Within DFT-LDA, In substituting for Mg (13-fold site) in Mg6RhAg in C2/m (1 in 24) is found to have a density of states within about 0.4 eV of the Fermi level of 0.323 states/eV per atom.